tetragonal MgCdHgTe3 in P-4m2 was studied in HSE06, where its calculated band gap equals 1.38 eV.
monoclinic GaAlAs2 in P2/m was studied in PET-OMAD-S (machine-learned potential), where its shear modulus (Hill average) equals 29.82 GPa, its Young's modulus (Hill average) equals 76.64 GPa, its Poisson's ratio (Hill average) equals 0.285, its Vickers hardness (empirical estimate) equals 4.503 GPa, its longitudinal speed of sound in a polycrystal equals 4.764 km/s and its transverse speed of sound in a polycrystal equals 2.613 km/s.